| Compound | Space group | Case | Method | Remark | Result | measured |
|---|---|---|---|---|---|---|
| tetragonal cobalt zinc germanide (Co$_6$ZnGe) | P4/mmm | NM calculation | rev-vdW-DF2 | doubtful: it includes the strain energy of another functional's geometry | energy relative to the ferromagnetically initialized state 151.6 meV per Co atom | - |
| tetragonal PdRu$_8$ intermetallic | I4/mmm | - | GFN1-xTB (tight binding) | without LO-TO splitting | highest optical phonon frequency at Γ 207 cm⁻¹ | - |
| cubic yttrium germanide (YGe) | F$\bar{4}$3m | - | PET-OMAD-S (machine-learned potential) | - | formation energy per atom 0.14 eV/atom | - |
| tetragonal scandium gold arsenide (ScAu$_4$As$_2$) | P4$_2$/mnm | in the ScCu$_4$As$_2$ lattice | hybrid DFT (HSE06) | - | calculated band gap 0.00 eV | - |
| chalcopyrite lithium indium sulfide | I$\bar{4}$2d | - | DFT-PBEsol | - | formation energy per atom -0.95 eV/atom | - |
| rhombohedral In$_4$Sn$_3$ intermetallic | R$\bar{3}$m | - | DFT-PBEsol | - | volume per atom 27.6 Å³/atom | - |
| orthorhombic elemental fluorine (F) | Fmmm | - | TASK | - | calculated band gap 4.18 eV | - |
| rhombohedral InAl$_4$N$_2$P$_3$ | R3m | +1% (0001) biaxial strain | vdW-DF | doubtful: the gap is so narrow that the bands may be crossed or inverted | calculated band gap 0.07 eV | - |
| Mg4RuCu3 | P4/mmm | - | DFT-PBEsol | - | volume per atom 14.9 Å³/atom | - |
| trigonal zinc nitride (Zn$_6$N) | P$\bar{3}$1m | - | DFT-PBEsol | - | formation energy per atom 0.23 eV/atom | - |
| LiNbO3-type magnesium metatitanate | - | +2.25% [1$\bar{1}$00] uniaxial strain | DD-RSH-CAM | - | calculated band gap 6.61 eV | unstrained MgTiO3 (geikielite, R-3): band gap = 3.7 eV |
| SrLaAgZn | Cm | - | DFT-PBEsol | - | volume per atom 28.1 Å³/atom | - |
| trigonal lanthanum bismuth copper oxide (LaBiCu$_2$O$_4$) | P$\bar{3}$m1 | - | GAM | - | effective mass of electrons 0.96 m₀ | - |
| triclinic LuSeO$_3$F | P$\bar{1}$ | - | DFT-PBEsol | - | calculated lowest direct bandgap 4.109 eV | - |
| Cr2FePt9 | P4/mmm | - | PET-OMat-S (machine-learned potential) | - | bulk modulus B 183 GPa | - |
| monoclinic Pt$_2$Cu$_3$Au$_3$ intermetallic | P2/m | P2/m site ordering, fraction of unlike pairs = 67% | optB88-vdW | - | density of states within about 0.2 eV of the Fermi energy 0.364 states/eV per atom | - |